First-principles data

We ran DFT-PBEsol on TiO2 (space group P41212) and found that its density is 1.827 g/cm³, its mean distance to the nearest neighbour is 1.806 Å, its lattice constant a is 5.900 Å, its lattice constant c is 8.343 Å and its mean distance from the Ti site to its 4 nearest neighbours is 1.807 Å. In the lab, TiO2 (tetragonal 4/mmm) shows a density of 4250 kg/m³ (single crystal).
We ran MACE-MPA-0 (machine-learned potential) on ordered In0.75Ga0.25Sb (space group R-3m) and found that its shear modulus (Hill average) is 18.11 GPa, its Young's modulus (Hill average) is 48.11 GPa, its elastic constant C11 is 70.48 GPa, its elastic constant C12 is 29.04 GPa, its elastic constant C13 is 40.44 GPa and its elastic constant C33 is 58.87 GPa.
We ran DFT-r2SCAN on CsRbBr2I4 (space group R-3m) and found that its mean electron mass is 0.89 m_e.
When Pd4Ni3Ga (space group I4/mmm) is calculated with DFT (LDA), the density of states within about 0.2 eV of the Fermi level is 1.426 states/eV per atom, the spin polarisation near the Fermi level is -52.30 % and the largest spin moment on one atom is 0.652 μB.
When In3S4 (space group Cmmm) (ε_[010] = -1%, uniaxial) is calculated with DFT-PBEsol, the density of states within about 0.2 eV of the Fermi level is 0.136 states/eV per atom and the uniaxial stress, positive in tension is -1.075 GPa.
We ran WC on RuPtNi4Si6 (space group Pmm2) and found that its density of states within about 0.4 eV of the Fermi level is 0.254 states/eV per atom.
When RuCo8 (space group I4/mmm) is calculated with MACE-MPA-0 (machine-learned potential) (remark: without LO-TO splitting), the top optical phonon is 226 cm-1.
We ran MS0 on MnB4 (space group Pnnm) and found that its density of states within about 0.2 eV of the Fermi level is 0.100 states/eV per atom, its spin polarisation near the Fermi level is -18.03 % and its largest spin moment on one atom is 0.630 μB.
When BaPt3B (space group P4mm) is calculated with DFT-r2SCAN, the density is 13.88 g/cm³, the mean distance to the nearest neighbour is 2.360 Å, the lattice constant a is 4.119 Å, the lattice constant c is 5.172 Å and the mean distance from the Ba site to its 16 nearest neighbours is 3.225 Å.
When BaBiO3 (space group Fm-3m) is calculated with DFT-PBEsol, the density of states within about 0.2 eV of the Fermi level is 0.153 states/eV per atom and the energy relative to the C2/m structure is 29.83 meV/atom.
When Hf2Pt2S3Se5 (space group P3m1) (at 8 gigapascals) is calculated with MACE-MPA-0+D3(BJ) (machine-learned potential), the volume is 19.2 Å³/atom.
We ran DFT-r2SCAN on Sc3RhNi2Ge3 (space group Amm2) and found that its calculated band gap is 0.00 eV.